Calculated properties

HgZrS<sub>2</sub> (100) surface [#15], 15.5 Å film | PBEsol | surface energy per unit area 0.32 J/m^2
AuPt<sub>2</sub> (110) surface [#139], 4.0 Å film | HSEsol (remark: doubtful: it includes the strain energy of another functional's geometry) | surface energy per unit area 2.03 J/m^2
Ga<sub>2</sub>Ir<sub>2</sub>Ta<sub>2</sub>Zr (10-11) surface [#166], 3.7 Å film | PBEsol | surface energy per unit area 2.25 J/m^2
HfPt2Au [P4/mmm], (110) surface, 7.3 Å film | HSE06 (remark: doubtful: it includes the strain energy of another functional's geometry) | surface energy per unit area 1.46 J/m^2
RhRuTaGe (100) surface [#119], 6.0 Å film | r2SCAN | surface energy per unit area 2.49 J/m^2
NiMg<sub>2</sub>Si (11-20) surface [#194], 10.2 Å film | MS-PBEl (remark: doubtful: it includes the strain energy of another functional's geometry) | surface energy per unit area 1.08 J/m^2
BiSc<sub>5</sub> (010) surface [#65], 7.0 Å film | HSE06 (remark: doubtful: it includes the strain energy of another functional's geometry) | surface energy per unit area 1.51 J/m^2
ordered Ga<sub>0.2</sub>Al<sub>0.8</sub>P<sub>0.2</sub>As<sub>0.8</sub> (100) surface [#44], 6.0 Å film | r2SCAN | surface energy per unit area 0.92 J/m^2
lead(II) titanate (010) surface [#12], 5.7 Å film | PBEsol | surface energy per unit area 0.66 J/m^2
Sn<sub>2</sub>Pd<sub>3</sub>Mg<sub>2</sub> (11-20) surface [#160], 4.5 Å film | PBEsol | surface energy per unit area 1.04 J/m^2
Al<sub>3</sub>CuNi<sub>4</sub> (110) surface [#123], 6.1 Å film | LDA (remark: doubtful: it includes the strain energy of another functional's geometry) | surface energy per unit area 2.03 J/m^2
RhCrAs (10-10) surface [#189], 5.5 Å film | r2SCAN (remark: not the ground state) | surface energy per unit area 1.50 J/m^2
Cu<sub>2</sub>NiRh (100) surface [#119], 5.5 Å film | PET-OMat-S (machine-learned potential) | surface energy per unit area 1.95 J/m^2
Ni<sub>3</sub>Nb (0001) surface [#194], 8.5 Å film | HSE06 (remark: doubtful: it includes the strain energy of another functional's geometry) | surface energy per unit area 2.29 J/m^2
potassium dioxodithiomolybdate (001) surface [#15], 12.3 Å film | HSE06 | surface energy per unit area 0.12 J/m^2
Hg5SeTe4 [I-4], (100) surface, 15.3 Å film | PET-OMAD-S (machine-learned potential) | surface energy per unit area 0.25 J/m^2
WAs2 [Cmc21], (010) surface, 11.7 Å film | rev-vdW-DF2 (remark: doubtful: it includes the strain energy of another functional's geometry) | surface energy per unit area 1.27 J/m^2
In<sub>6</sub>Cu<sub>3</sub>Co (11-20) surface [#156], 6.7 Å film | r2SCAN | surface energy per unit area 0.80 J/m^2
PdCs<sub>2</sub>H<sub>2</sub> (001) surface [#58], 13.6 Å film | r2SCAN+SOC (remark: doubtful: it includes the strain energy of another functional's geometry) | surface energy per unit area 0.20 J/m^2
Zn<sub>2</sub>CdSSe<sub>2</sub> (100) surface [#119], 10.0 Å film | r2SCAN+D4 | surface energy per unit area 0.51 J/m^2
MnAl6Si2 [P-62m], (10-10) surface, 11.8 Å film | HSE06 (remark: doubtful: it includes the strain energy of another functional's geometry) | surface energy per unit area 0.95 J/m^2
In<sub>3</sub>Rh<sub>2</sub>Ir (010) surface [#65], 13.1 Å film | PET-OMat-S (machine-learned potential) | surface energy per unit area 1.06 J/m^2
WTiSi (100) surface [#62], 10.0 Å film | PET-OMAD-S (machine-learned potential) | surface energy per unit area 3.19 J/m^2
Mg2YAg [F-43m], (110) surface, 12.4 Å film | PBEsol | surface energy per unit area 1.02 J/m^2